DFT results

* LiPd5 in No. 65: SOGGA average DOS within approximately ±0.2 eV of the Fermi level 1.180 states/eV per atom
* PtCu5Al4 in P3m1, -3.6% biaxial strain in the (0001) plane: PBEsol cell volume per atom 12.8 Å³ per atom